Within r2SCAN+rVV10, GaCr₈Te₁₆ (P3m1) is found to have a ΔH_f of -0.36 eV per atom. Within r2SCAN, AuIn (P6₃/mmc) is found to have a ΔH_f of -0.28 eV per atom. Measurements on AuIn (phase not stated) find a formation enthalpy of -10.8 kcal/mol (298.15 K). Within HSE06, BaTe₃O₉ (Pnma) is found to have a ΔH_f of -1.27 eV per atom. LiPaO3 (R-3c) was studied in r2SCAN, where its ΔH_f equals -3.37 eV per atom.